First-principles data

Crystal & Space group & System & Method & Remark & Result \\
\hline
Pb$_4$SnZnTe$_6$ & P1 & neutral point defect Vac$_{Pb}$ (site 3 of 4), 36-atom cell & DFT (PBEsol) & - & theoretical widest gap near the Fermi level 0.575 eV; theoretical gap between filled and empty levels 0.000 eV \\
Ba$_4$GaTaO$_8$ & Cmmm & point defect As$_{O}$ (next to 1 Ga and 1 Ta), 1 in 24 & PBE0 & doubtful & theoretical widest gap near the Fermi level 2.182 eV \\
RbHS (rubidium hydrosulfide) & P2$_1$/m & neutral point defect Vac$_{Rb}$, 36-atom cell & AK13 & - & theoretical widest gap near the Fermi level 5.702 eV; theoretical gap between filled and empty levels 0.000 eV \\
LiCa$_2$TcH$_6$ & Fm$\bar{3}$m & point defect Mn$_{Tc}$, 1 in 4 & HSE06 hybrid DFT & - & theoretical widest gap near the Fermi level 3.221 eV; theoretical gap between filled and empty levels 3.221 eV \\
Al$_8$P$_6$AsSb & Amm2 & - & GW (G0W0 from PBE) & - & theoretical widest gap near the Fermi level 1.520 eV; theoretical gap between filled and empty levels 1.520 eV \\
Mg$_3$GaAlN$_4$ & Cc & neutral point defect Al$_{Mg}$ (site 3 of 3), 36-atom cell & HSE06 hybrid DFT & - & theoretical widest gap near the Fermi level 2.947 eV; theoretical gap between filled and empty levels 0.000 eV \\
Y$_6$IrO$_{12}$ & R$\bar{3}$ & - & HSE06 hybrid DFT & - & theoretical widest gap near the Fermi level 2.836 eV; theoretical gap between filled and empty levels 2.203 eV; largest spin moment on one atom 1.305 μB \\
RbAg3Se2 & P-3m1 & - & r2SCAN+rVV10 & - & theoretical widest gap near the Fermi level 1.942 eV; theoretical gap between filled and empty levels 1.942 eV \\